First-principles data

gallium nitride, defect pair of Ga-site Al and the Ga vacancy, charge 0, spin 3/2, about Cs symmetry, nucleus: Ga with 4 N at 1.93 to 1.95 Å, 1.93 Å from the atom with the most spin, mean of 2 alike | r2SCAN on HSE06 geometries (remark: the isotropic part lacks core polarization; in a test radical the isotropic part was over 25% off the all-electron value) | ⁶⁹Ga isotropic hyperfine coupling: -31.5 MHz | anisotropic part (A∥ − a$_{iso}$)/2 of the ⁶⁹Ga hyperfine interaction: 0.97 MHz